Formula	Space group	Case	Method	Remark	Isotropic ¹¹⁵In hyperfine coupling a [MHz]	Axial ¹¹⁵In hyperfine coupling b (A∥ = a + 2b) [MHz]
InGaZnO4	P2/m, monoclinic	zinc monovacancy (VZn), Ga and Zn ordered in rows, charge +1, spin 1/2, about C1 symmetry, nucleus: In with 6 O at 2.15 to 2.25 Å, 3.97 Å from the atom with the most spin	DD-PBE0 on HSE06 geometries	the state is in doubt; the isotropic part lacks core polarization	-4.38	0.27
bixbyite In2O3	Ia-3	Co on In's site, charge 0, spin 2, on the In site with 6 O at a mean 2.18 Å, about S6 symmetry, nucleus: In with 6 O at 2.13 to 2.23 Å, 3.31 Å from the atom with the most spin, mean of 6 alike	DD-PBE0 on HSE06 geometries	the isotropic part lacks core polarization	-1.45	0.59